Calculated properties

According to r2SCAN, Mg4AuHg (space group Pmc21) has a density of 6.91 g/cm³, an energy above competing phases of 3 meV/atom, a cohesive energy of 2.16 eV/atom and a states at Fermi level of 0.26 per eV per atom.
According to r²SCAN+rVV10, O4SnTi (space group No. 7) has a density of 5.69 g/cm³, an energy above competing phases of 25 meV/atom and a cohesive energy of 5.94 eV/atom.
At the r²SCAN+rVV10 level, MoAs2Te2 (space group P3m1) shows a density of 6.44 g/cm³ and a cohesive energy of 3.60 eV/atom.
According to r²SCAN+rVV10, Cl2CoSe2 (space group No. 10) has a density of 4.45 g/cm³, an energy above competing phases of 115 meV/atom, a cohesive energy of 3.13 eV/atom and a states at Fermi level of 0.11 per eV per atom.
According to r2SCAN, ClIn (space group No. 63) has a density of 4.23 g/cm³, an energy above competing phases of 0 meV/atom and a cohesive energy of 2.82 eV/atom. Experiment gives ClIn (Cmcm) a density of 4.18 g/cm³ (red form). Experiment gives ClIn (P213) a cohesive energy of 2.95 eV per atom.
At the r²SCAN+rVV10 level, HKO3Te (space group No. 1) shows a density of 3.69 g/cm³, an energy above competing phases of 47 meV/atom and a cohesive energy of 3.76 eV/atom.
At the r²SCAN+U level, NiO3Y (space group No. 148) shows a density of 6.18 g/cm³ and an energy above competing phases of 44 meV/atom.
According to r2SCAN, V2O5 (space group Fdd2) has a density of 2.37 g/cm³ and a cohesive energy of 5.79 eV/atom. In experiments on V2O5 (Pmmn), the cohesive energy is 5.6292 eV per atom (0 K). In experiments on V2O5 (rhombic, Pmmn), the density is 3.357 g/cm³ (291 K).
According to r²SCAN+rVV10, IrSbTh (space group No. 216) has a density of 11.99 g/cm³, an energy above competing phases of -29 meV/atom and a cohesive energy of 6.60 eV/atom.
According to r2SCAN, AcGe2Tc4 (space group No. 65) has a density of 9.77 g/cm³, an energy above competing phases of -98 meV/atom, a cohesive energy of 5.61 eV/atom and a states at Fermi level of 0.51 per eV per atom.
At the r2SCAN level, IrKS2 (space group No. 166) shows a density of 6.14 g/cm³ and a cohesive energy of 4.35 eV/atom.
According to rev-vdW-DF2, SnGeSe2 (space group Cm) has a density of 5.74 g/cm³ and an energy above competing phases of 13 meV/atom.
According to r2SCAN, F6HfZn (space group No. 148) has a density of 5.12 g/cm³, an energy above competing phases of 10 meV/atom and a cohesive energy of 5.15 eV/atom.
According to r²SCAN+rVV10, GaPtTi (space group No. 194) has a density of 11.45 g/cm³, an energy above competing phases of 12 meV/atom, a cohesive energy of 5.59 eV/atom and a states at Fermi level of 0.43 per eV per atom.
According to r²SCAN+rVV10, Li4PdPt3 (space group No. 187) has a density of 11.10 g/cm³, an energy above competing phases of 5 meV/atom, a cohesive energy of 4.20 eV/atom and a states at Fermi level of 0.28 per eV per atom.
According to r2SCAN, B6PbS12Sr2 (space group No. 9) has a density of 2.97 g/cm³, an energy above competing phases of 19 meV/atom and a cohesive energy of 4.67 eV/atom.